DFT results

Ti3Ga, (111) film, about 9 Å thick, with Zn for the outermost Ga / r2SCAN / density of states within about 0.2 eV of the Fermi energy 0.936 states/eV per atom / electron spin polarization in an energy window around EF 13.07 % / largest atomic spin magnetic moment 0.553 μ_B
Y3Ru2Au [P4/mmm], (110) surface, 4.8 Å film / r2SCAN+D3(BJ)+SOC (remark: doubtful) / density of states within about 0.2 eV of the Fermi energy 0.628 states/eV per atom
Zr₄RhGa [I422, tetragonal], (100) slab, 6.6 Å film / r2SCAN+D3(BJ)+SOC / density of states within about 0.2 eV of the Fermi energy 0.817 states/eV per atom
CoNi₂Se₄ [C2/m, monoclinic], (010) slab, 3.6 Å film / HSE06 / density of states within about 0.2 eV of the Fermi energy 0.449 states/eV per atom